DFT-PBEsol predicts that (Sr, Zr) co-substituted perovskite BaTiO3 (1 Sr on Ba sites and 1 Zr on Ti sites per 8 formula units) (one special quasirandom structure relaxed to zero stress, space group R3m, pseudocubic a ≤ b ≤ c) (remark: the same calculation in PBEsol on the r2SCAN+rVV10 structure missed its lab check) has an ε∞ along a of 5.74, a high-frequency dielectric constant along b of 5.74 and an ε∞ (E ∥ c) of 5.74.

DFT-PBEsol predicts that Ruddlesden-Popper Sr5Hf4O13 (stress-free, space group Cmc21, the ideal Ruddlesden-Popper cell's axes a ≤ b) (remark: the same calculation in PBEsol on the r2SCAN+rVV10 structure missed its lab check) has an ε∞ along a of 4.32, a high-frequency dielectric constant along b of 4.32 and an ε∞ (E ∥ c) of 4.28.

DFT-PBEsol predicts that a rutile (101) TiO2/SnO2 SL (layers alternately 3 and 1 cation planes thick, stress-free, space group Pc, axes in the ideal rutile setting) (remark: the same calculation in PBEsol on the r2SCAN+rVV10 structure missed its lab check; the rutile cell can't hold a distortion that may lower it) has an ε∞ along a of 6.03, a high-frequency dielectric constant along b of 6.10 and an ε∞ (E ∥ c) of 7.15.

DFT-PBEsol gives perovskite BaTiO3 with 4 K for Ba and 4 Ta for Ti in 8 formula units (one quasi-random cell, stress-free, space group Cc, pseudocubic axes a ≤ b ≤ c) (remark: the same calculation in PBEsol on the r2SCAN+rVV10 structure missed its lab check) an ε∞ along a of 5.65, a high-frequency dielectric constant along b of 5.52 and an ε∞ (E ∥ c) of 5.52.

DFT-PBEsol gives perovskite SrZrO3 with 2 Sc for Zr and 1 O vacancy in 8 formula units (lowest arrangement found, stress-free, space group Pm, pseudocubic axes a ≤ b ≤ c) (remark: the same calculation in PBEsol on the r2SCAN+rVV10 structure missed its lab check) an ε∞ along a of 4.52, a high-frequency dielectric constant along b of 4.55 and an ε∞ (E ∥ c) of 4.56.

DFT (LDA) gives rutile-phase TiO2 containing 2 La and 1 W in place of Ti atoms per 16 formula units (most stable configuration found, cell and ions fully relaxed, P1 symmetry, ideal rutile axes (a ≤ b)) (remark: the same calculation in PBEsol on the r2SCAN+rVV10 structure missed its lab check; the rutile cell is partly reconstructed; the rutile cell can't hold a distortion that may lower it) an ε∞ along a of 6.22, a high-frequency dielectric constant along b of 6.20 and an ε∞ (E ∥ c) of 6.88.

PBEsol on r2SCAN+rVV10 geometries gives 8-formula-unit perovskite CaTiO3 supercell with 1 K for Ca and 1 Ta for Ti (space group P1, single quasi-random configuration, relaxed stress-free cell, referred to pseudocubic axes a ≤ b ≤ c) (remark: this method missed its lab check) an ε∞ along a of 6.10, a high-frequency dielectric constant along b of 6.00 and an ε∞ (E ∥ c) of 6.02.

PBEsol on r2SCAN+rVV10 geometries predicts that (Ba, Hf) co-substituted perovskite SrTiO3 (6 Ba on Sr sites and 6 Hf on Ti sites per 8 formula units) (a single stress-free quasirandom cell with Cm symmetry, pseudocubic lattice constants a ≤ b ≤ c) (remark: this method missed its lab check) has an ε∞ along a of 4.98, a high-frequency dielectric constant along b of 4.98 and an ε∞ (E ∥ c) of 4.82.

PBEsol on r2SCAN+rVV10 geometries gives perovskite SrZrO3 with 1 In for Zr and 1 F for O in 8 formula units (lowest arrangement found, stress-free, space group P1, pseudocubic axes a ≤ b ≤ c) (remark: this method missed its lab check) an ε∞ along a of 4.55, a high-frequency dielectric constant along b of 4.55 and an ε∞ (E ∥ c) of 4.44.

PBEsol on r2SCAN+rVV10 geometries predicts that rutile TiO2 with 1 Bi for Ti and 1 F for O in 16 formula units (lowest arrangement found, stress-free, space group Fmm2, the ideal rutile cell's axes a ≤ b) (remark: this method missed its lab check; the rutile cell can't hold a distortion that may lower it) has an ε∞ along a of 6.93, a high-frequency dielectric constant along b of 6.93 and an ε∞ (E ∥ c) of 8.37.

DFT-PBEsol gives GdScO3 with the perovskite structure (P21/c phase, (111) film, biaxial strain of +2%, a ≤ b ≤ c in pseudocubic notation) (remark: the same calculation in PBEsol on the r2SCAN+rVV10 structure missed its lab check) an ε∞ along a of 4.92, a high-frequency dielectric constant along b of 4.92 and an ε∞ (E ∥ c) of 4.66.

DFT (LDA) predicts that (Na, Ta) co-substituted perovskite BaTiO3 (1 Na on Ba sites and 1 Ta on Ti sites per 8 formula units) (a single stress-free quasirandom cell with Cm symmetry, pseudocubic lattice constants a ≤ b ≤ c) (remark: the same calculation in PBEsol on the r2SCAN+rVV10 structure missed its lab check) has an ε∞ along a of 6.10, a high-frequency dielectric constant along b of 6.10 and an ε∞ (E ∥ c) of 6.03.

DFT (LDA) predicts that a rutile (101) TiO2/GeO2 SL (fully relaxed P21/c cell, 2/2 cation-plane repeat, ideal rutile coordinate system) (remark: the same calculation in PBEsol on the r2SCAN+rVV10 structure missed its lab check) has an ε∞ along a of 5.51, a high-frequency dielectric constant along b of 5.66 and an ε∞ (E ∥ c) of 6.24.

DFT-PBEsol gives Sr-site co-doped Ruddlesden-Popper Sr4Ti3O10 (1 La + 1 Na per 2-formula-unit cell) (minimum-energy arrangement found, unstressed, space group P1, Ruddlesden-Popper parent axes a ≤ b) (remark: the same calculation in PBEsol on the r2SCAN+rVV10 structure missed its lab check; the Ruddlesden-Popper cell can't hold tilts that may lower it) an ε∞ along a of 5.64, a high-frequency dielectric constant along b of 5.65 and an ε∞ (E ∥ c) of 5.27.

PBEsol on r2SCAN+rVV10 geometries predicts that (Ga, F) co-substituted perovskite BaZrO3 (1 Ga on Zr sites and 1 F on O sites per 8 formula units) (lowest-energy config. found, stress = 0, SG P4, pseudocubic a ≤ b ≤ c) (remark: this method missed its lab check) has an ε∞ along a of 4.84, a high-frequency dielectric constant along b of 4.84 and an ε∞ (E ∥ c) of 4.76.

PBEsol on r2SCAN+rVV10 geometries predicts that a coherent, periodic (111) multilayer of perovskite-phase BaTiO3 and BaSnO3 (alternating slabs of 2 and 2 cation planes, no applied stress, R-3m, pseudocubic basis (a ≤ b ≤ c)) (remark: this method missed its lab check; its symmetry isn't settled) has an ε∞ along a of 5.49, a high-frequency dielectric constant along b of 5.49 and an ε∞ (E ∥ c) of 5.49.